[r2SCAN] Bi5O7I (Ibca): shear modulus = 21 GPa, Young's modulus = 49 GPa
[r2SCAN] tetragonal Fe4Zn5 (I4/mmm, #139): net magnetic moment = 1.18 μB/atom